glassy InGaZnO4, In atom (bonded to 6 O; to 5 O without the defect; 3.97 Å from the defect) at interstitial H (charge +1; as a hydroxyl; nearest metals In at 2.3 Å, Ga at 2.4 Å, In at 2.5 Å, Ga at 2.6 Å and Ga at 2.9 Å) by DFT (r2SCAN) (remark: not checked against measurements; a learned potential made the glass; without the cell's charged background, about 0.2 eV higher per unit of positive charge; with the core hole its sign may differ) => initial-state chemical shift of the In 1s binding energy from its mean in the defect-free film -0.06 eV, initial-state In 1s core-level binding energy shift relative to the same atom in the defect-free structure 0.03 eV